First-principles data

crystal; symmetry; case; functional; remark; result
YPdZn; #189; -; r2SCAN; -; volume 20 Å³/atom
Sr₂CoCuP₂; #187; neutral Sr vacancy (V_Sr), 24 atoms/cell; HSE12s; -; "density of states within about 0.4 eV of the Fermi level 0.176 states/eV per atom; spin polarisation near the Fermi level 18.39 %; largest spin moment on one atom 1.849 μB"
Hf₂ZrTi₃In₂; #69; -; PET-OMat-S (machine-learned potential); -; "shear modulus (Hill average) 42.46 GPa; Young's modulus (Hill average) 110.5 GPa; highest zone-centre vibration of the computed cell 219.2 cm⁻¹; energy of mixing from HfTi2In and HfZr2In in the P4/mmm structure 17.11 meV/atom; Poisson's ratio (Hill average) 0.302; longitudinal speed of sound in a polycrystal 4.197 km/s"
Mo₄Al₃; #139; neutral Al vacancy (V_Al) (next to 4 Al and 10 Mo), 35 atoms/cell; PBEsol; -; density of states within about 0.4 eV of the Fermi level 0.584 states/eV per atom
SnTe₂; #164; (0001) surface plane, t_film = 5.7 Å; HISS; doubtful; computed smallest direct gap 0.832 eV
HgGa₄Sb₄Te; #160; (11-20) surface plane, t_film = 8.7 Å; HSE06; -; computed smallest direct gap 1.510 eV
ScZr₄Se₈; #166; neutral Zr vacancy (V_Zr) (site 1 of 2), 26-atom cell, μ_i = μ_i(pure element); optB88-vdW; doubtful: it includes the strain energy of another functional's geometry; formation energy 2.0 eV
KH3O2; P21/c; Rb substituting for K, 1 in 8; HSE06; doubtful: the cell isn't fully relaxed; "computed widest gap near the Fermi level 6.036 eV; computed gap between filled and empty levels 6.036 eV"